Computed values

According to PBEsol+DMFT, C54 RuAl₂ has a highest long-lived on-site d-electron moment in the paramagnetic (PM) phase of 0.016 μB and an instantaneous d-shell moment (maximum over sites) of 1.404 μB.